Calculated properties

PBEsol on HSE06 geometries gives the Mn-P pair (MnGa–PN) in wurtzite GaN (P6₃mc) (charge 0, spin 2, about C3v symmetry, nucleus: Ga with 4 N at 1.93 to 1.98 Å, 2.86 Å from the atom with the most spin, mean of 3 alike) (remark: the sign means little, as η is near 1) a CQ(⁶⁹Ga) of 7.52 MHz.
DD-PBE0 on HSE06 geometries predicts that S on O's site in β-Ga2O3 (C2/m) (charge +1, spin 1/2, on the O site with 3 Ga at a mean 1.91 Å, about C1 symmetry, nucleus: Ga with 5 O at 1.92 to 2.12 Å and 1 S at 2.32 Å, 2.32 Å from the atom with the most spin) (remark: this charge is never the stable one; the sign means little, as η is near 1) has a CQ(⁶⁹Ga) of 8.82 MHz.